self-trapped holes (a peroxide at charge +2) in amorphous Ga-Zn oxide (Ga:Zn = 1:1), Fermi level at the conduction band minimum, against the perfect film by HISS (remark: a learned potential made the glass; not checked against measurements, and a related check on crystals missed) → σ of E_f over sites at E_F = VBM, q = +2 0.49 eV